First-principles data

At the HSE06-D3//r2SCAN+rVV10 level, 1,2,4-triazole adsorbed on Si(100)-(2×1), with one H on each dimer atom (molecular adsorption, coverage 0.85 nm⁻²) (remark: not checked against measurements) shows a ΔE$_{ads}$ (negative means binding) of -0.30 eV. According to ωB97M-V//r2SCAN+rVV10, SrCp2 adsorbed on α-cristobalite SiO2(101) with 4.9 single silanols per nm² (molecular adsorption, coverage 0.61 nm⁻²) (remark: the same calculation in r2SCAN+rVV10 missed its lab check) has a ΔE$_{ads}$ (negative means binding) of -1.70 eV. At the vdW-DF2 level, SiH2I2 adsorbed on Ru(0001), with a full layer of H in fcc hollows (coverage 0.99 per nm², intact) (remark: not checked against measurements) shows a ΔE$_{ads}$ (negative means binding) of -0.43 eV. At the HSE06-D3//r2SCAN+rVV10 level, adsorbed CHF$_{3}$ on hydroxylated alpha-Al$_{2}$O$_{3}$(0001), 15.3 bridging OH/nm² (molecular adsorption, coverage 0.73 nm⁻²) (remark: not checked against measurements) shows a ΔE$_{ads}$ (negative means binding) of -0.37 eV. According to ωB97M-V//r2SCAN+rVV10, H$_{2}$ over fluorinated m-HfO$_{2}$(001) (7.6 F_br per nm²) (molecular adsorption, coverage 0.95 nm⁻²) (remark: not checked against measurements; one of several forms of this termination; the surface is metastable, as it has a lower form) has a ΔE$_{ads}$ (negative means binding) of -0.22 eV. According to RPBE-D3//r2SCAN+rVV10, SiH$_{4}$ on hydroxylated monoclinic ZrO$_{2}$(001) with 7.5 bridging OH per nm² (molecular adsorption, coverage 0.93 nm⁻²) (remark: not checked against measurements) has a ΔE$_{ads}$ (negative means binding) of -0.33 eV. At the rev-vdW-DF2 level, O$_{2}$ on unpassivated, bare Ir(111) (molecular adsorption, coverage 0.98 nm⁻²) (remark: the same calculation in r2SCAN+rVV10 missed its lab check) shows a ΔE$_{ads}$ (negative means binding) of -1.46 eV. At the vdW-DF2 level, Mo(NtBu)2(NMe2)2 adsorbed on Mo(110), with half a layer of O in threefold hollows (2×1) (molecular adsorption, coverage 0.55 nm⁻²) (remark: not checked against measurements) shows a ΔE$_{ads}$ (negative means binding) of -1.43 eV.